| crystal | space group | case | method | remark | result |
|---|---|---|---|---|---|
| amorphous ternary oxide containing indium and gallium in a mole ratio of 2 to 1 | - | O atom (bonded to 1 In and 2 Ga; 2.49 Å from the defect) at interstitial H (charge -1; as H on metal; nearest metals In at 1.8 Å, Ga at 2.5 Å, Ga at 2.8 Å, Ga at 2.9 Å and Ga at 3.0 Å) | r2SCAN meta-GGA | such values missed their lab check; a learned potential made the glass; usually not the lowest form at this charge; includes a lasting rearrangement of the glass; the sign means little, as η is near 1 | nuclear quadrupole coupling constant C_Q of ¹⁷O 4.72 MHz; quadrupole asymmetry parameter η 0.94 |
| amorphous ZrF4 | - | reaction Zr(NH3)2* + 4 F* → Zr vacancy + ZrF4(NH3)2(g) at a top Zr atom (originally bonded to 6 F), 1.39 nm² cell | HSE06-D3(BJ)//r2SCAN+rVV10 | not checked against measurements; one site of one small amorphous model | energy to desorb the etch product 3.80 eV |
| Si_Hf defect near the interface between amorphous HfO2 and the amorphous In3GaZn2O8 beneath it | - | 0.2 Å into the amorphous In3GaZn2O8 from interface 1, at a site bonded to 6 O | TASK | one site in one model; a metastable level in HSE06; the glass itself may hold the carrier; involves a charge at which the stack's own anions bond to each other; not converged with the cell's size; the same calculation in HSE06 missed its lab check | (+2/+1) charge transition level above the VBM of amorphous In3GaZn2O8 0.44 eV |
| amorphous In-Ga-Zn-O (In:Ga:Zn = 4:1:1) | - | O atom (bonded to 2 In and 1 Zn; 3.60 Å from the defect) at an O vacancy (charge 0; the missing O was bonded to 4 In; nearest metals In at 2.0 Å, In at 2.1 Å, In at 2.5 Å, In at 2.7 Å and Ga at 3.4 Å) | HSE06 on r2SCAN geometries | such values missed their lab check; a learned potential made the glass | nuclear quadrupole coupling constant C_Q of ¹⁷O 4.18 MHz |
| SiH3N(CH3)2(ads) → N(CH3)2(ads) + SiH3(ads) on Si-terminated TiSi2(111) (C54 phase) precovered with 10.3×10¹⁴ Cl atoms/cm² | - | 1.36 nm² cell | rev-vdW-DF2 | the layer has a lower arrangement that the search missed; the barrier may be too high, as the path starts above the reactants' lowest state; the surface itself rearranges; counts from the reactant's rearranged layer; the top may be too high, as its layer is in a higher form than the reactant's; may include a further rebuilding of the surface; DFT didn't follow the whole path | nitrogen-silicon distance in the activated complex (bond being broken) 1.91 Å; rigid-slab imaginary frequency at the first-order saddle point, given as a positive number 131 cm-1; net adsorbate charge at the transition state from Bader analysis -0.09 e; change in forward activation energy on including zero-point energy 0.05 eV |
| zinc-blende ZnS(110) at full H2S coverage (one per top Zn), one third dissociatively adsorbed as SH and H | - | reaction S-H* + WF6 → S-WF5* + HF (first ligand exchange), 1.22 nm² cell | transition-state theory on HSE06-D3(BJ)//r2SCAN+rVV10 | r2SCAN+rVV10 missed its lab check on barriers; the reference surface relaxed to a lower form | log10(rate/s⁻¹) per free site from the gas at 1 Torr, 100 °C -8.0; log10(rate/s⁻¹) per free site from the gas at 1 Torr, 200 °C -6.2; log10(rate/s⁻¹) per free site from the gas at 1 Torr, 300 °C -5.0; log10(rate/s⁻¹) per free site from the gas at 1 Torr, 400 °C -4.1; log10(k/s⁻¹) from the adsorbed state at 100 °C 0.5; log10(k/s⁻¹) from the adsorbed state at 200 °C 3.1 |
| NH2- and NH-covered beta-phase Si3N4(0001) (6.0 and 6.0 per nm², respectively) | - | C atom (in a molecule with no bond to the surface; bonded to 2 O and C) of intact adsorbed tBuCOOH, coverage 0.67 per nm² | r2SCAN+rVV10 | - | shortest C–O bond length 1.22 Å; longest C–O bond length 1.32 Å; C–C bond length 1.53 Å; perpendicular height above the outermost heavy atom of the adsorbate-free substrate 2.5 Å |
| hafnium zirconate | Pc, No. 7 | aluminum-tungsten pair (Al_Zr–W_Hf), polar orthorhombic phase, Hf and Zr in alternate (001) planes, charge -2, spin 3/2, about C1 symmetry, nucleus: O with 1 Hf at 2.10 Å, 1 W at 2.10 Å and 1 Zr at 2.11 Å, 2.1 Å from the atom with the most spin | HSE06 hybrid DFT | - | principal component of A(¹⁷O) with the smallest absolute value -0.19 MHz; principal component of A(¹⁷O) with the second-largest magnitude 1.29 MHz; largest-magnitude principal value of the ¹⁷O hyperfine tensor 4.74 MHz; core-polarisation term of the isotropic ¹⁷O HFCC 1.01 MHz |
| gaseous TeCl(NHtBu) | - | name: (tert-butylamido)chlorotellurium | binary-encounter-Bethe (BEB) theory on Hartree-Fock orbitals with an ωB97M-V threshold | not checked against measurements | electron energy at the ionization cross section maximum 70 eV |
| Zn atom occupying an Ni site in amorphous Ni55W45 | - | mean over sites | r2SCAN meta-GGA | not checked against measurements; a learned potential made the glass; some hops end in hardly any well; only 1 site gave a value; sites were chosen for an easy hop of the host's atom | migration energy for exchange with a neighbouring Ni vacancy 1.67 eV |
| a single Si adatom on monolayer 1T-SnS2 | - | - | r2SCAN+rVV10 | may depend on the cell and k-mesh | d_TS(ad–S), shortest, lowest-barrier hop 2.26 Å; vertical distance above the clean surface's outermost atom at the saddle of the minimum-barrier hop 1.41 Å; q_Bader at the saddle point of the easiest hop 1.12 e; absolute value of the Hirshfeld-projected spin moment on the adatom, easiest-hop TS 0.23 μB |
| gallium monoarsenide | F-43m, No. 216 | V_As at the Ga core of the full 60° dislocation, Burgers vector 1/2⟨110⟩, line along ⟨110⟩, glide plane (111), core structure: glide set, with a 5/7 ring and a single period, one defect per 16.0 Å of line | r2SCAN meta-GGA | this method missed its lab check in Si; includes the potential of a charged line, which depends on the cell | binding energy to the dislocation (positive = attractive) for a mid-gap Fermi level, charge state -1 at the core and +1 in the bulk 2.02 eV; segregation energy to the dislocation for charge state +1, sign chosen so that positive means attraction 1.39 eV; segregation energy to the dislocation for charge state -1, sign chosen so that positive means attraction 2.20 eV |
| amorphous ternary oxide containing indium and gallium in a mole ratio of 1 to 5 | - | O atom (bonded to 1 In and 2 Ga; 3.27 Å from the defect) at an O vacancy with one H 3.2 Å away (charge -1; as H on metal; the missing O was bonded to 3 Ga; the metals nearest to the vacant site are Ga at 1.6 Å, In at 1.8 Å, Ga at 2.1 Å, Ga at 3.1 Å and Ga at 3.4 Å) | r2SCAN meta-GGA | not checked against measurements; a learned potential made the glass; metals trap two of the electrons, and in HSE06 such forms are almost never as stable as charge +1; without the cell's charged background, about 0.2 eV higher per unit of positive charge; with the core hole its sign may differ | initial-state O 1s core-level shift (CLS) from the mean O binding energy in the defect-free film -0.22 eV; initial-state oxygen 1s core-electron binding energy minus that of the same atom without the defect -0.39 eV |
| hydroxylated m-HfO2(001) slab with 7.6 bridge-bonded OH per nm² of surface | - | surface Hf atom (bonded to 5 O, and to F of the adsorbate; 1.3 Å below the adsorbate-free surface's top heavy atom) beside reacted NF3 (split into NO (with O from the slab, on O) and 3 × F (on Hf)), coverage 0.95 per nm² | HSE06 ΔSCF on r2SCAN+rVV10 geometries | its lab check passed, but had no case like this; its calibration, in a metal, may not carry over; other products may be lower; less sure for a transition metal in a compound | Hf 4f7/2 core ionization energy (relative to the vacuum level of the surface with no adsorbate, calibrated using one experimental peak) 21.42 eV |
| Si-centred dangling bond with O₂Si back-bonds near the interface of SiO2 grown on Si(111) | - | 1.4 Å into the amorphous SiO2 from interface 1, total charge 0, reaction: Si-H + H′2 → Si-H′ + HH′ | RPBE | one path at one site in one model; the same calculation in HSE06 missed its lab check | barrier for the forward reaction 1.92 eV; backward barrier 1.92 eV; energy change of the reaction (products minus reactants) 0.00 eV |
| hafnon (hafnium(IV) silicate) | - | lanthanum-silicon pair (La_Hf–Si_Hf), charge -2, spin 1/2, about C1 symmetry, nucleus: Si with 3 O at 1.71 to 1.77 Å, part of the defect and with the most spin | PBEsol on HSE06 geometries | the isotropic part lacks core polarization | ²⁹Si isotropic hyperfine coupling constant -2349 MHz; silicon-29 dipolar hyperfine coupling constant (A∥ − A_iso)/2 -45.4 MHz |